Calculated properties

1. low-cristobalite SiO2(101) carrying 4.9 single (Q³) SiOH groups per 100 Å², reaction O-Sn(NMe2)2(OH)* + H2O → O-Sn(NMe2)(OH)2* + HNMe2 (co-reactant's ligand exchange; following O-H* + Sn(NMe2)4 → O-Sn(NMe2)3* + HNMe2 and then O-Sn(NMe2)3* + H2O → O-Sn(NMe2)2(OH)* + HNMe2; the grafted Sn is bonded to one O of the surface), computational cell spanning 1.63 nm^2: transition-state theory on HSE06-D3(BJ)//r2SCAN+rVV10 (remark: r2SCAN+rVV10 missed its lab check on barriers; the products lie above the transition state) log10 of the rate of crossing the barrier in s⁻¹ (from the gas at 1 Torr, per free site, 100 °C) 4.9, log10 of the rate of crossing the barrier in s⁻¹ (from the gas at 1 Torr, per free site, 200 °C) 3.9, log10 of the rate of crossing the barrier in s⁻¹ (from the gas at 1 Torr, per free site, 300 °C) 3.2, log10 of the rate of crossing the barrier in s⁻¹ (from the gas at 1 Torr, per free site, 400 °C) 2.8, log10 of the rate constant of crossing the barrier in s⁻¹ (from the adsorbed state, 100 °C) 7.0, log10 of the rate constant of crossing the barrier in s⁻¹ (from the adsorbed state, 200 °C) 8.1
2. hydroxylated (-111) surface of monoclinic HfO2 (2.3 terminal OH/nm², 2.3 bridging OH/nm², 2.3 H2O/nm²), surface Hf atom (bonded to 6 O, and to O of the adsorbate; 1.9 Å below the adsorbate-free surface's top heavy atom) beside reacted acetylacetone (enol) (split into C5H7O2 (on Hf) and H (on O)), areal coverage of 0.76 per square nanometer: PBEsol ΔSCF on r2SCAN+rVV10 geometries (remark: its lab check passed, but had no case like this; its calibration, in a metal, may not carry over; other products may be lower; less sure for a transition metal in a compound) core-level Hf 4f7/2 binding energy (from the vacuum level of the adsorbate-free surface, calibrated to one measured line) 20.77 eV
3. clean Al(111), ordered monolayer of the phosphonic acid C11H25O3P (R-PO(OH)2 → RPO3H* + ½ H2, R = undecyl), 1-molecule cell, 4.84 molecules/nm²: rev-vdW-DF2 (remark: this kind of calculation missed its lab check; such changes were mostly too negative; a thicker slab binds a little more weakly) change in work function on coating -2.05 eV
4. antipolar Pbca phase of Hf0.5Zr0.5O2, -2% biaxial strain relative to the polar phase's (011) plane, lowest-energy orientation for this phase, one Hf16Zr16O64 SQS cell: LDA (remark: not checked against measurements) shortest edge of the pseudocubic cell 4.978 Å, middle edge of the pseudocubic cell 5.009 Å, longest edge of the pseudocubic cell 5.094 Å
5. a-In-Zn-O (cation ratio In:Zn = 1:1), O atom (bonded to 1 In and 2 Zn; 1.98 Å from the defect) at interstitial H (charge -1; as a hydroxyl; nearest metals Zn at 2.4 Å, Zn at 2.5 Å, Zn at 2.8 Å, Zn at 2.8 Å and Zn at 2.8 Å): HSE06 on r2SCAN geometries (remark: such values missed their lab check; a learned potential made the glass; it may ionize in a larger cell; metals trap two of the electrons, and in HSE06 such forms are almost never as stable as charge +1) quadrupole coupling C_Q of ¹⁷O 4.52 MHz
6. reaction MoCp(CO)2(NO)* → Mo(cyclo[CCHCHCHCH])(CO)2(NO)* + H* on Mo(321) precovered with 6.6 CO per nm², periodic surface cell of 1.67 square nanometres: r2SCAN+rVV10//rev-vdW-DF2 (remark: the same calculation in rev-vdW-DF2 missed its lab check on clean surfaces' barriers) activation barrier from the adsorbed reactant 1.90 eV, energy of the transition state relative to the gas-phase reactant -3.61 eV, energy of the transition state less that on the clean surface, both relative to the gas 2.14 eV
7. Re (rhenium) (space group P63/mmc), C trapped at a vacancy, C with 5 neighboring Re, incl. vacancy formation, μ_C from diamond: RPBE on rescaled r2SCAN geometries (remark: not checked against measurements) solution energy (without zero-point energy) 2.72 eV
8. alpha-aluminum oxide (space group R-3c), Hf-Si pair (Hf_Al–Si_Al), ground-state configuration in each charge state: DD-r2SCAN (remark: the pair may not be bound; not checked against measurements) relaxation volume (charge +2, Fermi level at the valence band top) 8.5 Å³, relaxation volume (charge +2, Fermi level at the conduction band bottom) 24.6 Å³, slope of the formation energy with tensile biaxial strain in the (001) plane (charge +2, Fermi level at the valence band top) -83 meV/%, slope of the formation energy with tensile strain under uniaxial stress along [100] (charge +2, Fermi level at the valence band top, minimum over orientations) -48 meV/%, slope of the formation energy with tensile strain under uniaxial stress along [100] (charge +2, Fermi level at the valence band top, maximum over orientations) -15 meV/%
9. RuCl2(CO)3* on RuAl(100) (Al-terminated) with 3.7 Cl per nm² pre-adsorbed, periodic surface cell of 1.07 square nanometres: optB88-vdW//rev-vdW-DF2 (remark: the same calculation in rev-vdW-DF2 missed its lab check on clean surfaces; an adsorbed state may be short-lived; it may split as it lands; the search may have missed a lower arrangement of the layer) change in adsorption energy from the clean surface (positive if weaker) 0.33 eV
10. hydroxylated monoclinic ZrO2(-111) surface (4.5 bridging OH/nm²), C atom (bonded to H and 2 C; one of 3 alike) of intact adsorbed ZrCp(NMe2)3, areal coverage of 0.75 per square nanometer: PBEsol ΔSCF on r2SCAN+rVV10 geometries (remark: its lab check passed, but had no case like this; partly dissociated, with a bond stretched by over 18%; a bond of the surface opens) core-level C 1s binding energy (from the vacuum level of the adsorbate-free surface, calibrated to one measured line) 288.35 eV
11. a-Ga-Zn-O (cation ratio Ga:Zn = 2:1), O atom (bonded to 3 Ga; 2.95 Å from the defect) at an O vacancy with one H 4.1 Å away (charge -1; as H on metal; the missing O was bonded to 2 Ga and 1 Zn; the metals nearest to the vacant site are Zn at 1.3 Å, Ga at 1.4 Å, Ga at 2.5 Å, Ga at 3.3 Å and Ga at 3.7 Å): r2SCAN (remark: not checked against measurements; a learned potential made the glass; metals trap two of the electrons; includes a lasting rearrangement of the glass; without the cell's charged background, about 0.2 eV higher per unit of positive charge; with the core hole its sign may differ) initial-state O 1s binding-energy shift (relative to its element's mean in the defect-free film) 0.25 eV, initial-state O 1s binding-energy shift (relative to the same atom without the defect) -0.23 eV
12. a-In-Ga-O (cation ratio In:Ga = 2:1), Ga atom (bonded to 4 O; 3.99 Å from the defect) at an O vacancy with one H 4.1 Å away (charge -1; as H on metal; the missing O was bonded to 1 In and 2 Ga; the metals nearest to the vacant site are In at 1.6 Å, In at 1.6 Å, In at 2.9 Å, In at 3.2 Å and Ga at 3.5 Å): LAK on r2SCAN geometries (remark: such values missed their lab check; a learned potential made the glass; metals trap two of the electrons, and in HSE06 such forms are almost never as stable as charge +1) quadrupole coupling C_Q of ⁷¹Ga -21.2 MHz
13. HF cleavage of Si-C in Si(OH)3-CF3(aq), a cluster model of a low-κ film as made or after plasma, microsolvated by 3 extra waters, 1 mol/L etchant, associative route: ωB97M-V/C-PCM//B3LYP-D4 (remark: this method missed its lab check) Gibbs energy of the reactant complex relative to the separated reactants (25 °C) 19.3 kJ/mol, Gibbs energy of the first transition state relative to the separated reactants (Si-F forms and 2 H transfers, 25 °C) 37.3 kJ/mol, Gibbs energy of the intermediate relative to the separated reactants (adduct, 25 °C) 10.3 kJ/mol, Gibbs energy of the second transition state relative to the separated reactants (Si-C breaks and 3 H transfers, 25 °C) 85.9 kJ/mol, Gibbs energy of the product complex relative to the separated reactants (25 °C) -116.8 kJ/mol
14. the third transition state in the aqueous cleavage of the Si-Ge bond of SiH-Ge at a corner of a ten-atom cage cut from silicon and capped with H, as on a (111) face, with Si elsewhere (a cluster model of SiGe) by HF, 3 further explicit waters, etchant at 1 mol/L, associative path; at this point: H transfer: ωB97M-V/SMD//B3LYP-D4 Si-Ge Wiberg bond order (bond to the leaving group) 0.05, intrinsic atomic orbital charge on the central Si 0.71 e, intrinsic atomic orbital charge on the leaving Ge -0.11 e
15. hydrolytic cleavage of the silicon–oxygen bond of the SiO2 model compound SiF3-OSiH3 by H3O⁺ in aqueous acid, microsolvated by 6 extra waters, 1 mol/L etchant, associative route: LC-ωPBE-D3(BJ)/SMD//B3LYP-D4 (remark: this method missed its lab check; probably too high, as the hydronium must stay beside the bond) Gibbs energy of the product complex relative to the separated reactants (25 °C) 32.0 kJ/mol
16. TiAlN2 (space group I41/amd), S trapped at a vacancy of Al, S next to 2 N, one Ti atom moved from its own site to a site of Al, including the vacancy's formation, S taken from S2 gas, removed Al referred to the pure element: PBEsol on rescaled r2SCAN geometries (remark: not checked against measurements) solution energy (without zero-point energy) 5.25 eV, solution energy (with zero-point energy from r2SCAN) 5.30 eV
17. 2H-MoS2 (space group P63/mmc), Se on S's site next to interstitial H, 2H polytype, at the measured lattice, charge +1, C3v symmetry: r2SCAN bond length H-S (at the defect) 1.364 Å, net spin moment 0 μB
18. gaseous SnMe3(SiH3), name: trimethyl(silyl)tin: binary-encounter-Bethe (BEB) theory on G0W0 levels//ωB97X-D3(BJ) (remark: not checked against measurements) electron energy at the peak of the ionization cross section 62 eV
19. clean Ru(0001), band of the Si-H stretch of SiH bonded to three Ru (one mode per cell) at the reacting site before the step SiH2* → SiH* + H* (earlier: SiH4 dissociates at its bond to H, then the fragment gives H to the face), slab model with a cell area of 1.0 nm²: PBEsol (remark: such values missed their lab check in r2SCAN+rVV10; one H had left the Si atom beforehand, which the equation doesn't show) harmonic wavenumber 2095 cm-1
20. the gas-phase protolysis MoO2Br2 + CH3SH → MoO2(CH3S)Br + HBr: r2SCAN-D4//ωB97X-D3(BJ) (remark: the same calculation in ωB97M-V missed its lab check on activation energies) activation enthalpy at 298 K (from separated reactants, singlet path) 44.6 kJ/mol
21. Zn-doped antipolar orthorhombic Pbca Hf0.5Zr0.5O2 with 3.12% Zn on the cation sites and 1.56% charge-compensating O vacancies on the O sites, +2% biaxial strain relative to the polar phase's (111) plane, lowest-energy orientation for this phase, one Zr16Hf15ZnO63 SQS cell: r2SCAN+rVV10 (remark: not checked against measurements) energy relative to the polar Pca21 film 1.3 meV per formula unit
22. layered hexagonal (held flat) GaN with Ca on 8.33% of the cation sites and Si on 8.33% of the cation sites, clamped to the wurtzite phase's (0001) plane at +2% biaxial strain, one quasi-random Ga40Ca4Si4N48 cell: r2SCAN+rVV10 effective coordination number of Ga 3.3, mean bond length of Ga 1.898 Å, effective coordination number of Ca 4.3, mean bond length of Ca 2.198 Å, effective coordination number of Si 3.8, mean bond length of Si 1.789 Å
23. a-Ga-Zn-O (cation ratio Ga:Zn = 5:1), O atom (neighbours Ga at 1.83 Å (which has 4 O), Ga at 1.96 Å (5 O), Ga at 1.97 Å (5 O)), melt-quench model no. 7, without defects, 1 eV smearing, energy calibration from the experimental ZnO peak position: LAK with a full core hole on r2SCAN geometries (remark: not checked against measurements; a learned potential made the glass) peak cross-section of the O K-edge absorption (1st of 2 peaks) 1.00 Mb, peak cross-section of the O K-edge absorption (2nd of 2 peaks) 0.76 Mb
24. InN (indium nitride), interstitial Fe atom (Fe_i), charge state +2, 4 unpaired electrons, free-carrier scattering neglected, directionally averaged: HSE06 (partly with r2SCAN force constants) + T-matrix and Boltzmann transport (remark: the same calculation in r2SCAN missed its lab check on dopants that give free carriers; the defect's scattering is probably a little low; leaves out scattering by the defect's spin or reorientation) threshold defect concentration (lowering the lattice thermal conductivity at 300 K by 10%) 3.7e+18 cm⁻³, threshold defect concentration (lowering the lattice thermal conductivity at 300 K by 50%) 6e+19 cm⁻³